compound	symmetry	case	method	remark	result
a-HfO$_2$ (6.7 F/nm²)	-	surface Hf atom (bonded to 6 O, and to Cl of the adsorbate; 3.9 Å below the adsorbate-free surface's top heavy atom) beside intact adsorbed ZrCl4, adsorbate coverage of 0.84 per nm²	r²SCAN+rVV10	one small patch, and a learned potential made the glass; the surface is metastable, as it has a lower form; a bond of the surface opens	minimum Hf–O bond length 2.05 Å; largest bond length d(Hf–O) 2.24 Å; Hf(surface)-Cl(adsorbate) bond distance 2.88 Å
initially bare Ag(111), after adsorbing 20.8 F per nm²	-	0.86 nm² cell	r²SCAN+rVV10	a rebuilt layer, which a real surface needn't reach	mean net atomic charge (Bader) before modification, surface Ag that gains 3 added F neighbours 0.01 e; avg. Bader partial charge, surface Ag carrying 3 added F, after modification 0.35 e; mean Ag–Ag back-bond length before modification, for back bonds that stay intact, surface Ag bonded to 3 of the added F 2.881 Å; mean bond distance from surface Ag carrying 3 added F to its back-bonded Ag neighbours, intact bonds, after modification 2.866 Å
β-Si$_3$N$_4$(0001) terminated with 6.0 NH$_2$ and 6.0 NH groups per nm²	-	reaction N-H* + SnMe4 → N-SnMe3* + CH4 (first ligand exchange), computational cell spanning 1.50 nm^2	transition-state theory on rev-vdW-DF2//r²SCAN+rVV10	r2SCAN+rVV10 missed its lab check on barriers	decadic logarithm of the unimolecular rate constant (s⁻¹) for reaction of the adsorbed complex at 100 °C -11.8; decadic logarithm of the unimolecular rate constant (s⁻¹) for reaction of the adsorbed complex at 200 °C -7.0; decadic logarithm of the unimolecular rate constant (s⁻¹) for reaction of the adsorbed complex at 300 °C -3.8; decadic logarithm of the unimolecular rate constant (s⁻¹) for reaction of the adsorbed complex at 400 °C -1.6
elementary step Ru(cyclo[CCHCHCHCH])(C$_2$H$_5$)(CO)$_2$(ads) → Ru(C$_2$H$_5$)(CO)$_2$(ads) + cyclo[CCHCHCHCH](ads) on the Ru(10$\bar{1}$1) surface	-	-	harmonic transition-state theory on rev-vdW-DF2	this method missed its lab check on barriers; a ligand is bound by another atom than usual; an adsorbate's ring lies on the surface, and has nearly left its metal	log10 k$_{fwd}$ (s⁻¹) at 200 °C 5.0; log10 k$_{fwd}$ (s⁻¹) at 300 °C 6.6; log10 k$_{fwd}$ (s⁻¹) at 400 °C 7.8
hexagonal La2O3	P-3m1	Sb on La's site, net spin 1 μB at charge +1 and 0 μB at charge 0	HSE06	one charge is never the lowest (negative U); such values missed their lab check	reorganization energy in charge state +1, from the optimized geometry of charge state 0 1.11 eV; Huang–Rhys factor S for relaxation in charge state +1 from the geometry of charge state 0 30; effective vibrational energy ħΩ of the charge +1 state along the +1/0 configuration coordinate 32 meV; reorganization energy in charge state 0, from the optimized geometry of charge state +1 1.25 eV; Huang–Rhys factor S for relaxation in charge state 0 from the geometry of charge state +1 35; effective vibrational energy ħΩ of the charge 0 state along the +1/0 configuration coordinate 31 meV
Co substituting for Ni at the (101) twin boundary in MnP-type NiSi	-	one solute atom per 1.01 nm²	r2SCAN	not checked against measurements; the fracture surfaces are metastable	free-surface minus interface segregation energy per solute atom (Rice-Wang, negative = embrittling), with the most stable site on either fracture surface -0.05 eV; Δ(2γ_int), solute at its most stable site on either fracture surface -0.01 J m-2; segregation energy at the free surface for the solute in its preferred site on either fracture surface, zero at a substitutional site in bulk NiSi (negative = segregates) 0.03 eV
vanadium(III) nitride (VN)	P$\bar{6}$m2, #187	diffusion of interstitial chlorine, Cl on the N site with that atom kicked out in the ground state, along the fastest diffusion direction, [001], at 1 bar Cl$_2$, assuming a dilute solution and no compound formation	r²SCAN+rVV10 + harmonic transition-state theory on rescaled r²SCAN geometries and vibrations	not checked against measurements; the lowest interstitial has a host atom off its site, which may take a high barrier to reach; in the undisturbed crystal it would dissolve less, bind to vacancies much more strongly and perhaps move faster; the small cell strains the interstitial, raising its energy; the small cell strains the saddle, raising its energy; one saddle of the network is mostly a move of host atoms, with an assumed prefactor; a lower path may have been missed	base-10 logarithm of the permeability in atoms per meter per second at 100 °C -168.6; base-10 logarithm of the permeability in atoms per meter per second at 400 °C -85.6; base-10 logarithm of the permeability in atoms per meter per second at 800 °C -47.0
Ge(110), with one F on each top Ge atom	-	etch step F(g) → F (on the site's own Ge), with the surface's Ge-Ge (the named bond) parted (the first reaction of F• near the Ge-Ge chain bond of (*Ge)(*GeF)GeF2; once the site has reacted with 1 F2), 1.36 nm² cell	RPBE//r²SCAN+rVV10	not checked against measurements	energy change from the separated reactants to the product -2.78 eV
HfO$_2$ (polar orthorhombic, No. 29) doped with Al and Mo on 12.5% and 6.25% of the cation sites respectively	-	stress-free, one Hf$_{26}$Al$_4$Mo$_2$O$_{64}$ SQS, homogeneous ferroelectric reversal, oxygen shifting across the cation planes via the Pbcm phase	HSE06 on r²SCAN+rVV10 geometries	-	calculated band gap (at the transition state) 2.29 eV
HCOO on CH$_2$CHCH$_2$/Ir(211) at a precoverage of 1.8 CH$_2$CHCH$_2$/nm²	-	periodic surface cell of 1.09 square nanometres	rev-vdW-DF2	this method missed its lab check on clean surfaces	formation energy w.r.t. H$_2$O(g) + CH$_4$(g) + H$_2$(g) 0.48 eV; E$_{ads}$ − E$_{ads}$(clean surface), positive if weaker 0.06 eV
van der Waals stack of 3 WS$_2$ monolayers in AbA/BcB/AbA registry	-	stacking notation starts at the bottom, capitals mark anions	optB86b-vdW	not checked against measurements; this method probably binds layers somewhat too strongly	per-interface interlayer cohesive energy 24.99 meV/Å²
4H-SiC	P63mc	P on C's site next to interstitial C, on the quasi-cubic site of C, net spin 1 μB at charge +2 and 0 μB at charge +1, in a metastable form at charge +1	DD-r²SCAN + one-dimensional multiphonon theory with HSE06 coupling	the pair isn't bound at some charges; such values missed their lab check badly, and real capture can be far faster	hole capture cross section by direct multiphonon emission at 300 K for the defect in charge state +1 6.2e-20 cm²
In-Ga-Zn oxide (amorphous, 4:1:1 metal atomic ratio)	-	In atom (bonded to 5 O; 2.48 Å from the defect) at interstitial H (charge -1; as a hydroxyl; nearest metals In at 2.5 Å, In at 2.5 Å, Zn at 2.5 Å, In at 2.8 Å and In at 3.0 Å)	r2SCAN	not checked against measurements; a learned potential made the glass; metals trap two of the electrons, and in HSE06 such forms are almost never as stable as charge +1; includes a lasting rearrangement of the glass; without the cell's charged background, about 0.2 eV higher per unit of positive charge; with the core hole its sign may differ	initial-state In 1s core-level binding energy shift relative to the In average in the defect-free film -0.04 eV; In 1s BE shift (initial state only, same atom, defective minus pristine) 0.14 eV
hydroxylated α-Al$_2$O$_3$(0001) with a bridging OH density of 15.3 nm⁻²	-	band of the symmetric Mo-F stretch of F bonded to Mo (one mode per cell) at the reacting site before the step O-H* + (O)2MoF4* → (O)3MoF3* + HF (earlier: MoF6 binds at O-H and loses F as HF, then the grafted group loses F as HF to another O-H), slab model with a cell area of 1.4 nm²	PBEsol	-	bond length averaged over the stretching bonds 1.890 Å
the aqueous oxidation of the Si-Sb bond of Si(OH)3-SbH2 (a cluster model of antimony-doped silicon) by HO2⁻	-	3 further explicit waters, etchant at 1 mol/L, multistep oxidation	PBE0-D3(BJ)/SMD//B3LYP-D4	this method missed its lab check; the change with temperature is unreliable	log10 of the Eyring rate constant per bond (s⁻¹) at 80 °C and 1 M etchant 6.3
polar orthorhombic (Pca21) ZrO2 with N on 1.56% of the anion sites and H on 1.56% of the anion sites	-	stress-free, Zr32O62NH cell	HSE06	not checked against measurements	direction-averaged optical permittivity 4.75
clean Ti(0001) surface	-	surface Ti atom (bonded to 9 Ti, and to O of the adsorbate; level with the adsorbate-free surface's top heavy atom; one of 6 alike) beside reacted RuO4 (split into ORu (on Ti) and 3 × O (on Ti)), adsorbate coverage of 0.84 per nm²	r²SCAN+rVV10	other products may be lower	shortest Ti–Ti bond length 2.77 Å; longest Ti–Ti bond 3.11 Å; Ti(surface)-O(adsorbate) bond distance 1.93 Å
short-circuited W(110)/Hf$_{0.5}$Zr$_{0.5}$O$_2$(001)/W(110) capacitor with a polar Pca2_1 film	-	8 cation monolayers, chemically ordered alloy, epitaxially strained bcc W, ideal abrupt monodomain, nonpolar reference cubic fluorite, Pt substituted for the electrode metal in the plane next to the film at the top interface, P pointing into the top interface	r²SCAN+rVV10	not checked against measurements; an electrode reconstructed	zero-field P$_z$ of the mid-film structure (cubic fluorite reference) 67.3 μC/cm2; electric flux density at the center of the film 71.0 μC/cm2; out-of-plane strain at the film centre with respect to bulk constrained to the same in-plane lattice -0.8 %
LiF(100)	-	ligand transfer F* + SiI4 → I* + SiFI3, which hands I to a top Li atom (originally bonded to 5 F), 1.18 nm² cell	transition-state theory on HSE06-D3(BJ)//r²SCAN+rVV10	r2SCAN+rVV10 missed its lab check on barriers; the products lie above the transition state	log10 r (r in s⁻¹ per free site) from the gas phase at 1 Torr, 150 °C -0.4; log10 r (r in s⁻¹ per free site) from the gas phase at 1 Torr, 250 °C -0.3; log10 r (r in s⁻¹ per free site) from the gas phase at 1 Torr, 350 °C -0.2; common logarithm of the elementary-step rate constant in s⁻¹ at 150 °C, referenced to the adsorbed state 1.2; common logarithm of the elementary-step rate constant in s⁻¹ at 250 °C, referenced to the adsorbed state 3.3; common logarithm of the elementary-step rate constant in s⁻¹ at 350 °C, referenced to the adsorbed state 4.8
aqueous Si(OH)F$_2$-OSi(OH)$_3$ + H$_2$F$_3$⁻ reaction (Si–O cleavage, SiO$_2$ cluster model)	-	plus 3 explicit H2O, etchant conc. 1 M, proceeding associatively	ωB97M-V/C-PCM//B3LYP-D4	this method missed its lab check	Gibbs energy of activation at 25 °C taken as the largest increase from the reactants or any preceding minimum 30.9 kJ mol⁻¹; log10 of the Eyring rate constant per bond (s⁻¹) at 25 °C and 1 M etchant 7.4
additional Ar atom in a-Ta$_4$N$_5$	-	averaged over cells, excluding ZPE	PBEsol on rescaled r²SCAN geometries	not checked against measurements; a cell of the glass isn't fully settled; the settled glass's own saddles weren't calculated, which makes the barrier unsure; leaves out a cell with no converged saddle; for H in metallic glasses such barriers are mostly above the measured ones; a learned potential made the glass	activation energy of permeation per atom, from Ar gas 7.56 eV
TS2 of the aqueous Si(OSiH$_3$)$_2$F-OSiH$_3$ + HF + H$_3$O⁺ reaction (Si–O cleavage, cluster model of SiO$_2$)	-	3 further explicit waters, etchant at 1 mol/L, its parts already together, associative path; at this point: H transfer	ωB97M-V/SMD//B3LYP-D4	-	Wiberg bond index of the Si–O bond to the leaving group 0.65
amorphous In-Ga oxide (In:Ga = 2:1)	-	O atom (bonded to 2 In and 2 Ga; 3.74 Å from the defect) at an O vacancy holding one H (charge -1; as H on metal; the missing O was bonded to 1 In and 2 Ga; nearest metals Ga at 1.8 Å, Ga at 2.0 Å, In at 2.4 Å, Ga at 2.8 Å and In at 3.1 Å)	r2SCAN	not checked against measurements; a learned potential made the glass; it may ionize in a larger cell; metals trap two of the electrons, and in HSE06 such forms are almost never as stable as charge +1; without the cell's charged background, about 0.2 eV higher per unit of positive charge; with the core hole its sign may differ	initial-state O 1s core-level binding energy shift relative to the O average in the defect-free film -0.13 eV; O 1s BE shift (initial state only, same atom, defective minus pristine) -0.27 eV
zinc-blende GaSb	F-43m	Ga on Sb's site, in its lowest form at each charge	HSE06	the spin is unsure; energies and stresses disagree on it; not checked against measurements	Ω$_{rel}$ at q = 0 -0.6 Å3
diffusion of Pd along the fcc Cu Σ5 (310)[001] symmetric tilt GB	-	-	r2SCAN	this method missed its lab check	relative energy of substitutional Pd, referenced to the most stable Pd state there 0.00 eV; excess energy of the Pd_Cu–V_Cu defect complex over the most favorable Pd state there 0.70 eV; Pd interstitial(cy) energy relative to the Pd ground-state configuration there 0.28 eV
Si(CH3)2(N(C(CH3)(NCH(CH3)2))(CH(CH3)2)) adsorbed on Co(0001)	-	-	r²SCAN+rVV10//rev-vdW-DF2	the same calculation in rev-vdW-DF2 missed its lab check	reaction energy of formation from gaseous CH$_4$, NH$_3$, SiH$_4$ and H$_2$ 5.84 eV
the reaction (Cp)* → cyclo[CCHCHCHCH]* + H* on Al/Cu-terminated θ-CuAl2(101)	-	-	rev-vdW-DF2	this method missed its lab check	intrinsic activation energy of the surface step, from the adsorbed reactant 1.46 eV
tungsten monocarbide (WC)	P$\bar{6}$m2, #187	interstitial bromine, another low-energy configuration, substitutional Br on the C sublattice with the ejected C left off-lattice, Br with 6 W and 9 C neighbors and 0.07 Å from the closest C site of the perfect crystal	r2SCAN	-	d$_{min}$(Br-W) 2.38 Å; d$_{min}$(Br-C) 2.83 Å
zinc blende gallium monoarsenide	F$\bar{4}$3m, #216	substitutional platinum on the gallium site, charge 0, spin 3/2, about Td symmetry, nucleus: Pt with 4 As at 2.44 Å, part of the defect and with the most spin	PBEsol on HSE06 geometries	the ground state is unsure	integrated spin magnetization in the atom's Voronoi volume 0.809 electrons
Si(SiH$_3$)$_3$-Cl + HF$_2$⁻ (Si-Cl cleavage in water, cluster model of halogen-etched Si)	-	plus 3 explicit H2O, etchant conc. 1 M, proceeding associatively	DLPNO-CCSD(T)/CBS//B3LYP-D4 plus ωB97M-V/SMD solvation	this method missed its lab check; no saddle was found, so a constrained structure stands in for it	ΔG$_{TS2}$ relative to the free reactants (Si-Cl breaking, T = 25 °C) -2.9 kJ mol⁻¹
α-cristobalite SiO2(101) with 4.9 single silanols per nm²	-	band of the symmetric C-H stretch of CH2 bonded to C and O (the lower in wavenumber of 2 such; one mode per cell) at the reacting site after the step O-HfCl3* + glycol → O-HfCl2(OCH2CH2OH)* + HCl (earlier: HfCl4 binds at O-H and loses Cl as HCl), 1.6 nm² cell	r²SCAN+rVV10	such values missed their lab check in r2SCAN+rVV10; the product may have lower forms	harmonic vibrational wavenumber ν̃ 2994 cm⁻¹; fundamental frequency in the Morse oscillator model 2863 cm⁻¹; harmonic wavenumber with deuterium substituted for hydrogen 2178 cm⁻¹
interstitial Ru in amorphous Y$_2$O$_3$	-	charge q = 0, average of all cells	PBEsol on r²SCAN geometries	not checked against measurements; a learned potential made the glass; an electronic state is unsure; a lower path may be missing	migration barrier over 10 Å from the lowest-energy site 2.66 eV